Crystal & Symmetry & Case & Method & Remark & Boron-11 quadrupole coupling constant (QCC) [MHz] & Nuclear quadrupole coupling asymmetry η & N↑ − N↓ in the atom's Voronoi cell [electrons] & s contribution to the site's PAW-sphere spin magnetisation [electrons] & p-orbital spin population in the atom's PAW sphere [electrons] \\
\hline
h-BN & P63/mmc & N on B's site next to N on B's site, at the measured lattice, charge -1, spin 1/2, about C1 symmetry, nucleus: B with 3 N at 1.43 to 1.45 Å, 2.43 Å from the atom with the most spin & HSE06 & a lower, rearranged state exists & 3.57 & 0.05 & 0.012 & 0.003 & 0.008 \\